According to optB88-vdW//rev-vdW-DF2, the reaction Al(CH3)3Cl* + RuCl(CO)3* → Ru(CH3)Cl(CO)3* + Al(CH3)2Cl* on Al/Ru-terminated RuAl(110) (remark: this method puts whole depositions too far uphill) has a ΔE_r (each adsorbed species calculated separately) of -1.01 eV.
At the G0W0@ωB97X-D3(BJ)//ωB97X-D3(BJ) level, gaseous ZnEtBr (name: bromo(ethyl)zinc) shows a binding energy of occupied level 1, counted from the highest, with levels of like energy grouped of 10.1 eV.
According to r2SCAN+rVV10, the reaction O-H* + AlCl3 → O-AlCl2* + HCl (first ligand exchange) on hydroxylated α-Al₂O₃(0001) (5.1 terminal OH nm⁻², 5.1 bridging OH nm⁻²) (cell area 1.37 nm²) has a highest occupied orbital energy E_HOMO of the unreacted slab (vacuum level at zero) of -7.48 eV, a slab LUMO energy relative to vacuum before the reaction step of -1.76 eV, an E_HOMO (slab, vs. vacuum, after reaction, any gas product removed) of -7.49 eV and an E_LUMO of the reacted slab vs. vacuum (any gas-phase product removed) of -2.12 eV.
At the optB86b-vdW on r2SCAN geometries level, Mo diffusion by exchange with a vacancy in titanium carbosilicide (P6₃/mmc, hexagonal) (substituting for Si, as a complex with a vacant Si site) (remark: not checked against measurements) shows a vacancy–solute binding energy, positive for attraction of 0.01 eV.
At the r2SCAN level, an unsupported 2.96-nm-thick nanosheet with (111) faces, made of elemental tantalum (Im3̄m, cubic) (31-layer slab) (remark: magnetic here, unlike the bulk, perhaps spuriously; functionals differ widely on its moments) shows a g(E_F), electronic density of states per atom at the Fermi level of 1.09 states/(eV atom).
At the r2SCAN level, Zr-for-Cu substitution in amorphous Cu₅₀Ta₅₀ (averaged over sites) (remark: a learned potential made the glass) shows a Bader charge of Zr of 1.09 e, a V_Bader(Zr) of 14.5 Å3, a Zr magnetic moment of 0 μB and a minimum interatomic distance to Zr of 2.55 Å.
At the ωB97M-V/C-PCM//B3LYP-D4 level, the breaking of the Si-O bond in a cluster model of SiO₂, Si(OSiH₃)F₂-OSiH₃, on reaction with H₃PO₄ in the aqueous phase (1 further explicit water, 1 mol/L etchant, associative path other than the lowest one found) (remark: this method missed its lab check) shows a Gibbs free energy barrier at 25 °C (largest rise from the reactants or any preceding minimum) of 69.4 kJ/mol.
At the LAK on r2SCAN geometries level, an O atom (neighbours Ga at 1.86 Å (which has 4 O), Ga at 1.92 Å (3 O), Ga at 1.98 Å (5 O); 2.4 Å from the defect) at an O vacancy (charge 0; the missing O was bonded to 1 In and 2 Ga; nearest metals In at 1.4 Å, Ga at 1.5 Å, Ga at 2.5 Å, In at 3.4 Å and Ga at 3.6 Å) in amorphous InGaO_x (In/Ga = 1/5) (remark: such values missed their lab check; a learned potential made the glass) shows a nuclear quadrupole coupling constant C_Q of ¹⁷O of 5.61 MHz and an asymmetry parameter of the nuclear quadrupole interaction of 0.42.
At the HSE06 level, a Li interstitial paired with Mg replacing Hf in baddeleyite-type hafnium(IV) oxide (charge 0, spin 1/2, about C1 symmetry, nucleus: Hf with 7 O at 2.03 to 2.23 Å, 2.18 Å from the atom with the most spin) (remark: this charge is never the stable one) shows a net spin within the atom's Voronoi cell of -0.011 electrons, a spin-up minus spin-down p occupation in the atom's PAW sphere of -0.001 electrons and a N_d↑ − N_d↓ in the atom's PAW sphere of -0.012 electrons.
According to r2SCAN, a Zn atom (bonded to 4 O; 2.03 Å from the defect) at an O vacancy (charge +2; the missing O was bonded to 2 In and 2 Zn; nearest metals Zn at 2.0 Å, In at 2.4 Å, Zn at 2.6 Å, In at 2.9 Å and Zn at 3.3 Å) in amorphous InZnO_x (In/Zn = 1/5) (remark: such values missed their lab check; a learned potential made the glass) has a C_Q(⁶⁷Zn) of 24.4 MHz and an asymmetry parameter of the nuclear quadrupole interaction of 0.48.
At the PBEsol level, Eu-doped m-Hf₀.₅Zr₀.₅O₂ (P21/c), 18.8 cat% Eu, with 4.69% compensating O vacancies (fully relaxed, single Hf₁₃Zr₁₃Eu₆O₆₁ SQS) (remark: not checked against measurements; the polar phase is strongly distorted; a more distorted form of the stress-free polar phase is lower) shows a relative energy (polar Pca2_1 phase = 0) of -20.5 meV per formula unit.
At the ωB97X-D3(BJ) level, the gas-phase ligand exchange SiF4 + TiCl4 → SiClF3 + TiCl3F shows an entropy change of the reaction at 298 K and 1 bar of 24.7 J/(mol K) and a change in zero-point energy on reaction of -1.0 kJ/mol.
At the rev-vdW-DF2 level, the reaction TaCp2(NH)* + H* → TaCp(NH)* + CpH* on N-terminated ε-TaN(10-11) (remark: this method puts whole depositions too far uphill) shows a ΔE_r (each adsorbed species calculated separately) of 0.05 eV.
At the RPBE on rescaled r2SCAN geometries level, cleavage along a (001) plane doped with Al at Mo sites in moly disilicide (I4/mmm, tetragonal) (C11b, Al areal density 2.44 atoms/nm², i.e. 1 per 4 primitive cells of the cleavage plane, no net charge, cleavage between layers separated by 1.33 Å, symmetric Si termination) (remark: not checked against measurements) shows a change in rigid work of separation per Al atom relative to the pure crystal of -1.69 eV, a peak cohesive stress in unrelaxed cleavage, approximated by the stress at r2SCAN's peak-stress opening of 28.7 GPa and a relative change in peak traction compared with the pure crystal, estimated at the r2SCAN peak opening of -10.8 %.
At the r2SCAN level, interstitial Mn in W2N (I41/amd) (remark: not checked against measurements; the host's order may not be its lowest; the ideal crystal is unstable in this method) shows a dissolution energy of Mn, referenced to bulk Mn of 4.98 eV.
According to rev-vdW-DF2//r2SCAN+rVV10, the etch step (*O)2SiF2 + Cl2(g) → (*O)SiClF2 + *OCl (Cl2 breaking the Si-O back bond; once the site has reacted with 1 HF) on amorphous SiO2 with 1.4 free OH per nm² (at the Si that starts bonded to F at 1.58, F at 1.58, O at 1.59 and O at 1.61 Å, whose 1.61 Å bond breaks, 1.45 nm² cell) (remark: not checked against measurements; one patch of a glass that a learned potential made; one site of one small amorphous model; the surface is metastable, as it has a lower form) has an E_ads of the reactant (negative if bound) of -0.35 eV.
According to RPBE, a Si dangling bond (backed by two Si and one O) near the interface of HfO2/SiO2 on Si(001) (0.6 Å into the Si from interface 1, the upper (001) face of Si against SiO2, total charge 0, reaction: Si• + HCl → Si-Cl + H) (remark: one path at one site in one model; not checked against measurements) has a reaction energy referenced to isolated reactants, with the products fully separated of 1.28 eV.
According to r2SCAN molecular dynamics, the recoil ejection of Cl from the surface of initially adsorbate-free NiAl(110) slab with Cl added at an areal density of 8.7 nm⁻² (kick along the outward normal to the Cl atom, which has 1 Cl-Ni and 2 Cl-Al bonds to the surface and is outermost, 0.92 nm² cell at 0 K, one trajectory after a recoil of 3.829 eV) (remark: the fragment may still share charge with the slab where its flight was stopped) has a restoring force on Cl at 13.2 fs of 1.64 eV/Å, a restoring force on Cl at 24.57 fs of 1.53 eV/Å, a restoring force on Cl at 40.43 fs of 1.18 eV/Å, a restoring force on Cl at 55.98 fs of 0.90 eV/Å, a restoring force on Cl at 78.04 fs of 0.54 eV/Å and a restoring force on Cl at 101.41 fs of 0.27 eV/Å.
According to r2SCAN on HSE06 geometries, Hf on Al's site next to a vacancy of Al in wurtzite AlN (P63mc) (charge -1, spin 1/2, about C1 symmetry, nucleus: Al with 4 N at 1.87 to 1.90 Å, 1.87 Å from the atom with the most spin) has a net spin within the atom's Voronoi cell of -0.003 electrons.
At the PW6B95-D3(BJ)//ωB97X-D3(BJ) level, the gas-phase reaction Ru(dmpd)2 + SiH(NH2)3 → RuH(dmpd) + Si(NH2)3(CH(C(CH2)(CH3))2) (second reactant: a molecular model of a hydride on nitride; surface modeled: silicon nitride; dmpd: 2,4-dimethylpentadienyl) (remark: not checked against measurements; the saddle lies below the separated products; another of the model's groups binds in the highest saddle, which may lie too low) shows an enthalpy of activation at 298 K (singlet pathway, from separated reactants) of 154.0 kJ/mol.
At the level of a collision-limit estimate on PBE0-D3(BJ) with Lindemann falloff, the gas-phase reaction CH2CCHNCH2 → CH2CCH + CH2N (remark: not checked against measurements) shows a log10 of the upper-bound rate coefficient in s⁻¹ (300 °C, 100 Pa N₂ buffer gas) of -6.3.
According to PBE0-D3(BJ)/SMD//B3LYP-D4, the aqueous cleavage of the Si-C bond of Si(OH)2-CH2 in the ring Si(OH)2CH2(SiH2CH2) (a cluster model of SiC or SiCO) by HF (associative attack at 1 molar etchant, with 3 more water molecules included explicitly) (remark: this method missed its lab check) has a Gibbs free energy barrier at 25 °C (largest rise from the reactants or any preceding minimum) of 95.2 kJ/mol and a base-10 logarithm of the per-bond Eyring rate in s⁻¹ at 25 °C and an etchant concentration of 1 mol L⁻¹ of -3.9.
According to r2SCAN+rVV10//rev-vdW-DF2, atomic H adsorbed on Ru(0001) precovered with 4.9 I per nm² (1.02 nm² cell) (remark: the same calculation in rev-vdW-DF2 missed its lab check on clean surfaces) has a formation energy E_f with respect to gaseous H₂ of -0.43 eV and an adsorption energy relative to that on the clean surface (positive = destabilized) of 0.29 eV.
At the RPBE level, Mo substituting for Si at the (011) twin boundary in MnP-type NiSi (1.51 solute atoms per nm²) (remark: not checked against measurements; the solute's site lies off the boundary plane) shows a ΔE_seg, most stable site, referenced to the like site in bulk NiSi (negative for binding) of -0.07 eV.